- first transition state in the aqueous cleavage of the Si-C bond of SiF3-CH2NH2 (a cluster model of a low-k film, as made or after a plasma) by OH⁻, 3 further explicit waters, etchant at 1 mol/L, associative path; at this point: Si-O forms and H transfer: ωB97M-V/SMD//B3LYP-D4 Wiberg index of the scissile Si–C bond to the leaving group 0.82, intrinsic atomic orbital partial charge on the central silicon atom 2.00 e, leaving-carbon IAO charge -0.60 e, bond order (Wiberg) of the nascent Si–O bond 0.06
- amorphous In-Ga-Zn-O (In:Ga:Zn = 1:2:1), O atom (bonded to 2 Ga and 1 Zn; 3.82 Å from the defect) at an O vacancy with two H 2.2 and 4.7 Å away (charge +2; as one H on metal and a hydroxyl; the missing O was bonded to 2 In, 1 Ga and 1 Zn; the metals nearest to the vacant site are Zn at 2.0 Å, Ga at 2.1 Å, In at 2.5 Å, In at 2.9 Å and Ga at 3.2 Å): LAK on r²SCAN geometries (remark: such values missed their lab check; a learned potential made the glass) nuclear quadrupole coupling constant C_Q of ¹⁷O 4.66 MHz
- pristine Ru(0001), surface Ru atom (bonded to H and 9 Ru; level with the adsorbate-free surface's top heavy atom; one of 2 alike) beside intact adsorbed Ta(NtBu)(NEt2)3, areal coverage of 0.63 per square nanometer: PBEsol ΔSCF on r²SCAN+rVV10 geometries (remark: its lab check passed, but had no case like this) Ru 3d5/2 BE (vs. EF, one-point calibration to experiment) 279.69 eV, Ru 3d5/2 chemical shift referenced to the substrate's own Ru 3d5/2 line -0.30 eV
- BN in F-43m, recoiling B atom, bonded to 4 N, 184-atom cell at 0 K, kicked along [-1 0.15 0.55], 46° from pointing at a bonded neighbour, on a line that passes 0.7 Å from the N atom 2.9 Å ahead: r²SCAN molecular dynamics largest single-atom E_kin excluding the struck atom, following a recoil of 97.2 eV 48.2 eV, largest single-atom E_kin excluding the struck atom, following a recoil of 106 eV 51.2 eV
- the reaction PF2* → PF* + F* on Si-terminated Mo5Si3(110): rev-vdW-DF2 (remark: not checked against measurements) reaction energy relative to isolated adsorbed species, without coadsorbate interactions -0.03 eV
- m-ZrO2, (Ta_Zr–Hf_Zr) defect complex, charge 0, spin 1/2, about C1 symmetry, nucleus: O with 1 Ta at 2.01 Å and 2 Zr at 2.10 to 2.16 Å, 2.01 Å from the atom with the most spin: r²SCAN on HSE06 geometries ¹⁷O NQCC -1.37 MHz, N↑ − N↓ in the atom's Voronoi cell 0.023 electrons
- bixbyite-phase In2O3(111) after hydroxylation, with 3.4 OH/nm² in bridging positions, C atom (in C5H7O2; bonded to H and 2 C) of reacted acetylacetone (enol) (split into C5H7O2 (on In) and H (on O)), areal coverage of 0.56 per square nanometer: PBEsol ΔSCF on r²SCAN+rVV10 geometries (remark: other products may be lower) binding energy Eb of the carbon 1s level with respect to the vacuum level of the surface without adsorbates (calibrated to one measured line) 288.72 eV
- wet-etch step in which aqueous OH⁻ breaks the In-N bond of the InN cluster model In(OH)2(H2O)-NHIn(OH)2(H2O), hydrolysis in 1 M etchant with 3 extra explicit solvent waters: r²SCAN-D4/SMD//B3LYP-D4 (remark: this method missed its lab check; includes the metal's uptake of water; the metal may hold too few waters; forms with a further bridge, which can be much lower, were left out) ΔG of the reactant complex vs. separated reactants (25 °C) -63.5 kJ mol⁻¹, transition-state Gibbs energy measured from the separated reactants, for breaking of the In-N bond and transfer of H, 25 °C -7.2 kJ mol⁻¹, G_rel of the product complex (25 °C, reference: infinitely separated reactants) -77.0 kJ mol⁻¹
- adsorbate-free AlAs(001)-c(4×4)β, reaction AsH3(g) → AsH2* + H* (dissociative adsorption) at the two atoms of one dimer (bare As and bare As), the block's centre dimer, cell area 1.28 nm²: r²SCAN+rVV10 (remark: other bonds change too) ΔZPE of reaction from the separated reactants to the product 0.03 eV
- Σ83 (735)[11-2] symmetric tilt grain boundary in rock-salt ZrN: r²SCAN (remark: not checked against measurements) grain boundary energy 2.324 J m⁻², area-normalised excess volume 0.58 Å
- amorphous SiO2 surface bearing 4.1 OH per square nanometre, etch step (*O)2Si(OH)2 + HF(g) + HF(g) → (*O)2SiF(OH) + HF(g) + H2O(g) (HF replacing OH, with a second HF as the proton's relay), site with one Si atom initially bonded to four O atoms (1.60, 1.63, 1.64, 1.64 Å), 1.45 nm² surface cell: r²SCAN+rVV10 (remark: this method missed its lab check on barriers; a higher saddle may lie on the way; one patch of a glass that a learned potential made; one site of one small amorphous model; the surface is metastable, as it has a lower form) ΔE‡ relative to the adsorbed state 0.71 eV, ETS − E_separated reactants -0.62 eV, reverse barrier from the adsorbed products 0.51 eV, effective barrier including desorption, defined as the largest rise from any state to a later state 1.10 eV
- Zn2SiO4 in the amorphous state, reaction Zn-O + NH3 → Zn-NH2 + H-O of one molecule with one Zn-O bond, representative Zn–O bond of 1.98 Å, attacked Zn 4-coordinated by O, leaving O bonded to 1 Si and 2 Zn at 100° and 121° to the bond, reactant complex with the molecule alongside: r²SCAN+rVV10 (remark: a learned potential made the glass; other bonds change too) QTAIM charge of the attacked Zn center 1.32 e, Bader charge on the leaving O atom -1.49 e, Bader charge of the nitrogen from the molecule -1.29 e, Bader charge of the transferred hydrogen 0.48 e
- near-interface V_Ga at HfO2/GaN(0001), GaN (000-1) N-face against HfO2, interface 2, 4.2 Å into GaN, site bonded to 4 N: HSE06 (remark: one site in one model; this method missed its lab check) disproportionation energy U_eff for 2 D^q → D^(q+1) + D^(q−1), q = -1 0.28 eV, disproportionation energy U_eff for 2 D^q → D^(q+1) + D^(q−1), q = -2 0.43 eV
- CH3C(CH2)OH* → CH3C(CH2)O* + H* on Pt(111): harmonic transition-state theory on rev-vdW-DF2 (remark: this method missed its lab check on barriers) lg(k_fwd/s⁻¹) at 200 °C 7.3, lg(k_fwd/s⁻¹) at 300 °C 8.2, lg(k_fwd/s⁻¹) at 400 °C 8.9, log₁₀(k_−1/s⁻¹), reverse step, per site with θ = 1 for each reacting adsorbate, T = 300 °C 7.3, log10 of the reactive uptake coefficient per gas-surface collision at T = 300 °C 0.0
- the reaction Al(dmap)Cl* → AlCl* + dmap* on Al-terminated NiAl(100), dmap: 1-dimethylamino-2-propoxide: RPBE//rev-vdW-DF2 (remark: DFT didn't follow the whole path) energy barrier for the surface reaction from the adsorbed initial state 0.67 eV
- substitutional B at a Si site of the coincidence interface joining Si-terminated CoSi2(111) to N-terminated wurtzite AlN(000-1), area per solute 1.10 nm², supercell with 9:13 surface cells, rotation angle 13.9°, in-plane strains in AlN of 0.7% and 0.7%: RPBE (remark: the same calculation in r2SCAN missed its lab check; an idealized interface, with no sites tried inside the AlN; the conductor would break within itself first; includes a transfer of charge that parted faces wouldn't have) Rice-Wang change in work of separation per solute atom, solute on the AlN fracture surface (negative if embrittling) -2.59 eV
- cubic Y2O3 in No. 206, Zn_Y center, charge -2, spin 1/2, on the Y site with 6 O at a mean 2.28 Å, about C1 symmetry, nucleus: Y with 6 O at 2.25 to 2.36 Å, 3.15 Å from the atom with the most spin: r²SCAN on HSE06 geometries (remark: this charge is never the stable one) N↑ − N↓ in the atom's Voronoi cell 0.070 electrons
- the fourth intermediate in the aqueous cleavage of the Si-N bond of Si(NH2)F2-NHSiH3 (a cluster model of silicon nitride) by HF2⁻ with NH4⁺, 3 further explicit waters, etchant at 1 mol/L, its parts already together, associative path; at this point: adduct: ωB97M-V/SMD//B3LYP-D4 Wiberg index of the scissile Si–N bond to the leaving group 0.47, intrinsic atomic orbital partial charge on the central silicon atom 1.91 e, leaving-nitrogen IAO charge -0.94 e, bond order (Wiberg) of the new Si–O linkage 0.57
- beta-Ga2O3 in C2/m, S on O's site next to interstitial H, on the O site with 3 Ga neighbours at a mean 1.91 Å, net spin 0 μB at charge +3 and 1 μB at charge +2: HISS (remark: one charge is never the lowest (negative U); the pair isn't bound at some charges; this method missed its lab check) (3+/2+) CTL above the VBM 2.52 eV, (3+/2+) CTL below the CBM 2.87 eV
- 4H-SiC in No. 186, vanadium on the Si site complexed with a Si antisite on the C site, 4H polytype, charge -1, spin 1, on the quasi-cubic site of C and the quasi-cubic site of Si, about C3v symmetry, nucleus: V with 4 C at 2.00 to 2.42 Å and 4 Si at 2.28 to 2.65 Å, part of the defect and with the most spin: HSE06 (remark: transition-metal guests' couplings missed their lab check; the orbital term is left out, and may be large) ⁵¹V HFC tensor eigenvalue with the smallest absolute value 22.2 MHz, principal ⁵¹V hyperfine coupling constant of intermediate magnitude -95.9 MHz, ⁵¹V principal hyperfine parameter Aii of greatest magnitude -95.9 MHz, core-polarization contribution to the isotropic ⁵¹V hyperfine coupling constant -209 MHz
- reaction MoH2Cp2* → MoHCp2* + H* on Mo(110) precovered with 10.3 CO per nm², lateral cell area: 1.75 nm²: r²SCAN+rVV10//rev-vdW-DF2 (remark: the same calculation in rev-vdW-DF2 missed its lab check on clean surfaces' barriers; an adsorbate's ring lies on the surface, and has nearly left its metal; an adsorbed state may be short-lived) energy barrier for the surface reaction from the adsorbed initial state 0.96 eV
- Ge(110) covered with hydrogen except at the reacting site, band of the wag of BH2 bonded to Ge (one mode per cell) at the reacting site after the step BH3(g) → BH2* + H* (at two bonded surface atoms (bare Ge and bare Ge)), A_cell = 1.4 nm²: rev-vdW-DF2 (remark: the product may have lower forms) harmonic normal-mode frequency 813 cm⁻¹
- (10-10) face of AlN whose topmost Al atoms each carry one OH and whose topmost N atoms each carry one H, band of the O-H stretch of weakly hydrogen-bonded OH bonded to Al (3 modes per cell) at the reacting site before the step O-H* + Hf(NMe2)4 → O-Hf(NMe2)3* + HNMe2, A_cell = 0.9 nm²: GGA-PBEsol ω_harm (intensity-weighted mean) 3616 cm⁻¹
- O vacancy in the vicinity of the a-SiO2/a-Al2O3 interface, depth 3.2 Å from interface 2 into amorphous Al2O3, site bonded to 3 Al, EF at VBM(a-Al2O3), relative to gas-phase O2 molecules: HSE06 (remark: one site in one model; not converged with the cell's size; an unsure charge correction; a lower structure may be missing; not checked against measurements) defect formation energy E_f for q = +2 -1.10 eV